Simulation summary

compound, case, functional, bond length between zirconium and the ligand's alcohol O [Å], bond length r(Zr–O) to the ligand's carboxyl group [Å], shortest Zr–O(water) distance [Å], longest Zr–O(H2O) bond [Å]
aqueous [Zr(C4H4O5)(H2O)5]²⁺, "distorted capped trigonal prismatic, singlet, ligand bound by 1 alcohol O and 1 carboxyl O, protonated at carboxyl O; ligand, in any protonation state: L-malate", B3LYP-D4/C-PCM with no outer waters, 1.981, 2.120, 2.193, 2.277